First-principles data

compound & system & method & remark & result \\
\hline
ferroelectric orthorhombic HfO$_2$ & Hf-site Si neighboring an O vacancy, charge +1, spin 1/2, on the O site with 4 Hf at a mean 2.18 Å, about C1 symmetry, nucleus: O with 3 Hf at 2.04 to 2.14 Å, 5.08 Å from the atom with the most spin & PBEsol on HSE06 geometries & the electron may be partly the host's own & ¹⁷O Fermi contact term -9.32 MHz; electron–nuclear dipolar coupling constant T for ¹⁷O (A∥ = A$_{iso}$ + 2T) -1.85 MHz; eQV_zz/h at the ¹⁷O nucleus 1.79 MHz; N↑ − N↓ in the atom's Voronoi cell 0.013 electrons \\
corundum (Al$_2$O$_3$) & Al-site Hf neighboring Al-site Zn, charge -1, spin 1/2, about C1 symmetry, nucleus: O with 2 Al at 1.78 to 1.88 Å, 1 Zn at 1.96 Å and 1 Hf at 2.13 Å, 2.13 Å from the atom with the most spin & HSE06 & - & ¹⁷O Fermi contact term -11.3 MHz; electron–nuclear dipolar coupling constant T for ¹⁷O (A∥ = A$_{iso}$ + 2T) -3.80 MHz; eQV_zz/h at the ¹⁷O nucleus 2.47 MHz; electric field gradient asymmetry parameter 0.52; N↑ − N↓ in the atom's Voronoi cell 0.044 electrons; l = 0 projected spin population in the atom's PAW sphere 0.001 electrons \\